Calculated properties

HgZn3S3Te (space group P3m1), I substituting for Te, 1 in 4
functional: PBEsol
calculated widest band gap in the vicinity of the Fermi level: 0.226 eV
calculated HOMO-LUMO energy gap ΔEHL: 0.000 eV

Mo4Cr3 (space group I4/mmm)
functional: PBEsol
formation energy per atom: 0.09 eV per atom